Simulation summary

| Compound | Symmetry | System | Functional | Fermi velocity averaged over the Fermi surface [×10⁵ m/s] |
|---|---|---|---|---|
| RhBe | Pm3̄m | at the r2SCAN equilibrium geometry | DFT-HSE06 | 11.3 |